low-density a-InGaZnO₄ model with ρ = 4.75 g·cm⁻³, O atom (bonded to 2 In and 2 Ga; 3.13 Å from the defect) at an O vacancy holding two H (charge 0; as two H on metals; the missing O was bonded to 1 In, 1 Ga and 1 Zn; nearest metals Ga at 2.0 Å, Zn at 2.2 Å, In at 2.2 Å, Ga at 3.0 Å and Zn at 3.7 Å) by r²SCAN (remark: not checked against measurements; a learned potential made the glass; with the core hole its sign may differ) → ΔE_B(O 1s, initial state) with respect to the pristine-film O average 0.34 eV, initial-state O 1s core-level binding energy shift relative to the same atom in the defect-free structure -0.01 eV